DFT results

r²SCAN gives a C vacancy with added H near the interface of nitrided SiO2 on the polar faces of 4H-SiC (3.8 Å into the 4H-SiC from interface 1, the Si face, (0001), of 4H-SiC against nitrided SiO2) (remark: one site in one model; the passivant doesn't stay bonded at the defect; the defect moves or rebonds away from this site; not checked against measurements) a binding energy of H relative to a free H atom (positive if bound), charge state -1 before and after binding of 2.59 eV, a binding energy of H relative to a free H atom (positive if bound), charge state -2 before and after binding of 1.83 eV and a binding energy relative to an isolated H atom with the Fermi level at the conduction band minimum of 4H-SiC (positive = bound) of 2.04 eV.

HSE predicts that an interfacial N dangling bond backed by two Si and one Ga, with H added, in Si<sub>3</sub>N<sub>4</sub> on the polar faces of GaN (1.1 Å deep in a-Si<sub>3</sub>N<sub>4</sub> on Ga-face GaN (0001), interface 1) (remark: one site in one model; a lower structure may be missing; not checked against measurements) has a H binding energy E<sub>b</sub> (free-atom reference, positive if bound, E<sub>F</sub> at GaN midgap) of 4.13 eV and a H binding energy E<sub>b</sub> (free-atom reference, positive if bound, E<sub>F</sub> at the GaN CBM) of 2.53 eV.

r²SCAN predicts that V_Al–H complex near the a-Al<sub>2</sub>O<sub>3</sub>/a-InGaZnO<sub>4</sub> interface (1.8 Å into the a-Al<sub>2</sub>O<sub>3</sub> from interface 1) (remark: one site in one model; not checked against measurements) has a binding energy of H relative to a free H atom (positive if bound), charge state -1 before and after binding of 5.15 eV.

HSE predicts that N_O+H near the a-SiO<sub>2</sub>/a-InGaZnO<sub>4</sub> interface (model 2) (6.4 Å into the a-InGaZnO<sub>4</sub> from interface 1) (remark: one site in one model; includes a wider rearrangement of the stack; an unsure charge correction; the defect moves or rebonds away from this site; its depth differs with its charge; not checked against measurements) has a binding energy of H relative to a free H atom (positive if bound), charge state +4 before and after binding of 2.72 eV.